{"formula": "ScPb₂SbO₆", "sg": "P4/mmm", "case": "+3.6% (100) biaxial strain, out-of-plane dimension fixed", "xc": "optB88-vdW", "calculated min. direct gap [eV]": 2.095}